Computed values

formula, case, functional, CQ(³⁵Cl) [MHz], Voronoi spin population of the atom [electrons]
m-zirconia, "Cl(O)–H(i) pair, charge -1, spin 1/2, on the O site with 3 Zr at a mean 2.09 Å, about C1 symmetry, nucleus: Cl with 1 H at 2.42 Å, 4 Zr at 2.44 to 2.85 Å and 3 O at 2.55 to 2.77 Å, part of the defect, 2.47 Å from the atom with the most spin", DD-PBE0 on HSE06 geometries, 11.8, 0.021